DFT results

* Al3Hf in I4/mmm, freestanding NW (wire axis ∥ [100], D = 0.47 nm), D0₂₂ structure, 4 atoms per repeat, Al3Hf, 300 K, current along the wire axis: r2SCAN meta-GGA (remark: not checked against measurements; magnetic here, unlike the bulk, perhaps spuriously; functionals differ widely on its moments; another spin state competes) ballistic conductance (Fermi level shifted by -0.2 eV) 2.52 G₀, ballistic conductance (Fermi level shifted by -0.1 eV) 1.17 G₀, ballistic conductance (Fermi level shifted by +0.1 eV) 1.22 G₀, ballistic conductance (Fermi level shifted by +0.2 eV) 1.46 G₀